| crystal | space group | case | functional | V/N [Å3/atom] |
|---|---|---|---|---|
| Fe2Ru9Cu | #123 | (001) in-plane biaxial strain of -1.5% | MACE-MPA-0 (machine-learned potential) | 13.2 |
| In2BiSe | #123 | - | r2SCAN+SOC | 28.2 |
| phosphorus trifluoride | #40 | under an applied pressure of 8 GPa | HSE06+D3 | 12.4 |
| lithium hexahydridoplatinate(IV) | #225 | - | HSE06 hybrid DFT | 8.2 |
| ScTiFe2C | #123 | - | PET-OMat-S (machine-learned potential) | 12.5 |
| C12H14Cl2P2O8 | P-1 | - | rVV10 | 10.7 |
| GeCl2F3I | #64 | - | rVV10 | 22.9 |
| Sn4HfZr3S12 | #6 | - | MACE-MPA-0 (machine-learned potential) | 25.0 |
| KYbBr3 | #221 | (111) in-plane biaxial strain of +0.75% | ωB97X | 36.5 |
| Ba2Pd2TeSeO12 | #5 | - | MACE-MPA-0 (machine-learned potential) | 15.4 |
| TiCo2Ni | #119 | - | DFT (PBEsol) | 11.3 |
| W3As4 | I4/mmm | - | PET-OMAD-S (machine-learned potential) | 15.7 |